DFT results

PBEsol on HSE06 geometries predicts that a Sr–S defect pair (SrHf–SO) in monoclinic hafnia in P2_1/c (charge -1, spin 1/2, on the O site with 3 Hf at a mean 2.08 Å, about C1 symmetry, nucleus: Hf with 6 O at 2.02 to 2.21 Å and 1 S at 2.49 Å, 2.49 Å from the atom with the most spin) (remark: this charge is never the stable one; the isotropic part lacks core polarization) has a ¹⁷⁷Hf Fermi contact hyperfine interaction of -9.66 MHz and a ¹⁷⁷Hf anisotropic hyperfine parameter b (A∥ = a + 2b) of -0.47 MHz.